- m-hafnium dioxide, palladium substituting for hafnium (PdHf), charge +2, spin 1, about C1 symmetry, nucleus: Hf with 7 O at 2.02 to 2.29 Å, 2.29 Å from the atom with the most spin: r²SCAN on HSE06 geometries net spin within the atom's Voronoi cell -0.020 electrons